Computed values

formula, symmetry, case, method, remark, orientationally averaged effective hole mass (harmonic average) [mₑ]
SnSSe, C2/m, +1% uniaxial strain along [010], r2SCAN+rVV10, "doubtful: the k-points may have missed a band edge, or a crossing of bands", 0.648